Calculated properties

- ordered Ge$_{0.875}$Si$_{0.125}$ (C2/m, No. 12), $\mathrm{V_{Ge}}$[0] center (site 4 of 5), 32-atom cell, Ge-rich: RPBE (remark: doubtful: it includes the strain energy of another functional's geometry) defect formation enthalpy ΔH$_f$ 1.69 eV
- ordered Sc$_{0.8}$In$_{0.2}$N (R$\bar{3}$m, No. 166), $\mathrm{V_{N}}$[0] center (site 2 of 3), 30-atom cell, from the pure elements: r2SCAN (remark: doubtful) defect formation enthalpy ΔH$_f$ 2.55 eV
- face-centered cubic Co, $\mathrm{N_{i}}$[0] center, 27-atom cell, from the pure elements: PBEsol defect formation enthalpy ΔH$_f$ -0.11 eV
- SnSiO4 (Cmmm), neutral Si-on-Sn antisite, 24-atom cell, from the pure elements: PBE+D3 (remark: doubtful: it includes the strain energy of another functional's geometry) defect formation enthalpy ΔH$_f$ -3.36 eV
- MgAl$_2$S$_2$Se$_2$ (I4$_1$md, No. 109), $\mathrm{V_{Al}}$[0] center, 28-atom cell, from the pure elements: MACE-MPA-0+D3(BJ) (machine-learned potential) defect formation enthalpy ΔH$_f$ 5.02 eV
- lithium scandium sulfide LiScS$_2$ (P3m1, No. 156), $\mathrm{V_{Li}}$[0] center (3-fold site), 36-atom cell, from the pure elements: PBE+D3(BJ) defect formation enthalpy ΔH$_f$ 3.72 eV
- ordered Zr$_{0.75}$Ti$_{0.25}$C (Pm$\bar{3}$m, No. 221), $\mathrm{V_{C}}$[0] center (next to 6 Zr), 32-atom cell, from the pure elements: SevenNet-0 (machine-learned potential) defect formation enthalpy ΔH$_f$ 1.49 eV
- wurtzite GaP (P6$_3$mc, No. 186), $\mathrm{Ga_{i}}$[0] center, 36-atom cell, Ga-rich: PBE (remark: doubtful: it includes the strain energy of another functional's geometry) defect formation enthalpy ΔH$_f$ 3.35 eV
- Sb$_2$Te$_3$ (Pnma, No. 62), $\mathrm{V_{Sb}}$[0] center (7-fold site), 40-atom cell, Te-rich: PBE+D3(BJ) defect formation enthalpy ΔH$_f$ 1.70 eV
- intermetallic FeCoPd (I4mm, No. 107), $\mathrm{V_{Pd}}$[0] center, 27-atom cell, from the pure elements: MACE-MPA-0 (machine-learned potential) (remark: doubtful: it relaxed to a cell whose proportions differ from the given one's by over 8%) defect formation enthalpy ΔH$_f$ 1.73 eV
- HfZrSi$_2$O$_8$ (I$\bar{4}$m2, No. 119), $\mathrm{V_{Si}}$[0] center (site 2 of 2), 36-atom cell, from the pure elements: PBE defect formation enthalpy ΔH$_f$ 14.74 eV
- Ga2Al2SiO8 (C2/m), neutral O vacancy (next to 1 Al and 2 Si), 39-atom cell, from the pure elements: PBEsol defect formation enthalpy ΔH$_f$ 6.01 eV
- PtSiS (P2$_1$3, No. 198), $\mathrm{V_{Si}}$[0] center, 24-atom cell, from the pure elements: PBE defect formation enthalpy ΔH$_f$ 3.69 eV
- intermetallic Sr$_4$Bi$_3$ (I$\bar{4}$3d, No. 220), $\mathrm{Bi_{i}}$[0] center, 28-atom cell, Sr-rich: PBEsol defect formation enthalpy ΔH$_f$ 2.68 eV
- intermetallic Ti$_2$WMoAl$_{12}$ (I4/mmm, No. 139), $\mathrm{V_{Al}}$[0] center (next to 8 Al and 4 Ti), 32-atom cell, from the pure elements: revTPSS (remark: doubtful: it includes the strain energy of another functional's geometry) defect formation enthalpy ΔH$_f$ 2.13 eV
- ordered Zr$_{0.25}$Ti$_{0.75}$O$_2$ (Pm, No. 6), $\mathrm{V_{O}}$[0] center (site 8 of 8), 24-atom cell, from the pure elements: MACE-MPA-0 (machine-learned potential) (remark: doubtful) defect formation enthalpy ΔH$_f$ 5.30 eV
- nickel cobalt sulfide NiCo$_2$S$_4$ (I4$_1$/amd, No. 141), $\mathrm{Co_{i}}$[0] center, 28-atom cell, from the pure elements: MACE-MPA-0 (machine-learned potential) defect formation enthalpy ΔH$_f$ 0.55 eV
- zinc-blende InAs (F-43m), neutral As interstitial, 32-atom cell, As-rich: optB88-vdW (remark: doubtful: it includes the strain energy of another functional's geometry) defect formation enthalpy ΔH$_f$ 3.27 eV
- BiSb3Se4Te2, neutral Se vacancy (site 1 of 4) in a sheet, 20-atom cell, from the pure elements: PBEsol defect formation enthalpy ΔH$_f$ 1.37 eV
- ordered NbAs$_{0.25}$P$_{0.75}$ (Pmm2, No. 25), $\mathrm{V_{P}}$[0] center (site 3 of 3), 32-atom cell, from the pure elements: r2SCAN defect formation enthalpy ΔH$_f$ 4.39 eV
- Ga2Al2N3P (P3m1), neutral Ga-on-Al antisite (next to 1 N), 32-atom cell, from the pure elements: PBEsol defect formation enthalpy ΔH$_f$ 0.69 eV
- Ni2Al5 (P63/mmc), neutral C interstitial, 28-atom cell, Al-rich: PBE defect formation enthalpy ΔH$_f$ 1.56 eV
- GeSi$_{11}$ (Pmm2, No. 25), $\mathrm{V_{Si}}$[0] center (site 5 of 7), 24-atom cell, Ge-rich: rSCAN (remark: doubtful: it includes the strain energy of another functional's geometry) defect formation enthalpy ΔH$_f$ 3.57 eV
- Mo2SSe3 (P3m1), neutral S-on-Mo antisite (next to 3 S and 3 Se), under -1% of biaxial strain in the (0001) plane, 24-atom cell, from the pure elements: MACE-MPA-0 (machine-learned potential) (remark: doubtful: it includes the strain energy of another functional's geometry) defect formation enthalpy ΔH$_f$ 5.64 eV
- defect chalcopyrite ZnAl$_2$Se$_4$, $\mathrm{Zn_{Al}}$[0] center (site 2 of 2), 35-atom cell, from the pure elements: PBE defect formation enthalpy ΔH$_f$ 1.77 eV
- gallium aluminum nitride GaAl$_2$N$_3$ (Immm, No. 71), $\mathrm{V_{N}}$[0] center (site 2 of 2), 30-atom cell, from the pure elements: revPBE (remark: doubtful: it includes the strain energy of another functional's geometry) defect formation enthalpy ΔH$_f$ 4.30 eV
- TiHfCN (R3m, No. 160), $\mathrm{N_{i}}$[0] center, 28-atom cell, from the pure elements: PET-OMAD-S (machine-learned potential) defect formation enthalpy ΔH$_f$ 2.65 eV
- HfZrS$_3$Se (P3m1, No. 156), $\mathrm{O_{i}}$[0] center, 24-atom cell, from the pure elements: MACE-MPA-0+D3(BJ) (machine-learned potential) defect formation enthalpy ΔH$_f$ -1.51 eV
- NbWS3Se (P3m1), neutral W-on-Se antisite, 24-atom cell, from the pure elements: PET-OMAD-S (machine-learned potential) (remark: doubtful: it includes the strain energy of another functional's geometry) defect formation enthalpy ΔH$_f$ 4.27 eV
- NbSi$_3$C$_4$ (P3m1, No. 156), $\mathrm{V_{Si}}$[0] center (site 3 of 3), 32-atom cell, from the pure elements: optB88-vdW (remark: doubtful: it includes the strain energy of another functional's geometry) defect formation enthalpy ΔH$_f$ 5.70 eV
- lithium silver tantalum oxide LiAgTa$_2$O$_6$ (R3, No. 146), $\mathrm{V_{O}}$[0] center (4-fold site), 40-atom cell, from the pure elements: PBEsol defect formation enthalpy ΔH$_f$ 4.86 eV
- Y2TeSe (R-3m), neutral Te vacancy, 28-atom cell, from the pure elements: TPSS (remark: doubtful: it includes the strain energy of another functional's geometry) defect formation enthalpy ΔH$_f$ 3.38 eV